{"compound": "GaAlPSb", "space_group": "P2221", "method": "LDA", "V/N [Å^3/atom]": 23.7}
{"compound": "LaNiON", "space_group": "Pmmm, No. 47", "method": "r2SCAN+rVV10", "V/N [Å^3/atom]": 12.9}
{"compound": "ordered Sr3Si0.5Ge0.5O", "space_group": "Imm2, No. 44", "method": "rev-vdW-DF2", "V/N [Å^3/atom]": 26.0}
{"compound": "CaYCuGa", "space_group": "F-43m, No. 216", "method": "PET-OMat-S (machine-learned potential)", "V/N [Å^3/atom]": 22.6}
{"compound": "Ca2PdAu", "space_group": "Fm-3m, No. 225", "method": "MS2", "V/N [Å^3/atom]": 22.7}
{"compound": "Hf2W2N3", "space_group": "Imm2, No. 44", "method": "PBEsol", "V/N [Å^3/atom]": 11.8}
{"compound": "Al2In2P2AsSb", "space_group": "P1", "method": "SOGGA", "V/N [Å^3/atom]": 25.1}
{"compound": "Mn2Fe2Ni", "space_group": "I4mm, No. 107", "system": "+1% uniaxial strain along [001]", "method": "r2SCAN", "V/N [Å^3/atom]": 13.0}
{"compound": "HfSSe", "space_group": "Pnma, No. 62", "method": "r2SCAN", "remark": "doubtful: two programs disagree under PBEsol", "V/N [Å^3/atom]": 21.3}
{"compound": "BiAsTe3", "space_group": "P21/m, No. 11", "method": "PET-OMAD-S (machine-learned potential)", "V/N [Å^3/atom]": 31.7}
{"compound": "AsCrF6", "space_group": "R-3, No. 148", "method": "PBEsol", "V/N [Å^3/atom]": 13.3}
{"compound": "BiTeF", "space_group": "P63mc, No. 186", "method": "AM05", "V/N [Å^3/atom]": 27.7}
{"compound": "NbNiGa", "space_group": "F-43m, No. 216", "method": "r2SCAN", "V/N [Å^3/atom]": 15.5}
{"compound": "Zr3PdAu5Al3", "space_group": "Imm2, No. 44", "method": "PET-OMat-S (machine-learned potential)", "V/N [Å^3/atom]": 18.1}
{"compound": "ZrIrGa5", "space_group": "P4/mmm, No. 123", "method": "PBEsol", "V/N [Å^3/atom]": 16.8}
{"compound": "KCdSb", "space_group": "P63/mmc, No. 194", "method": "TM", "V/N [Å^3/atom]": 32.6}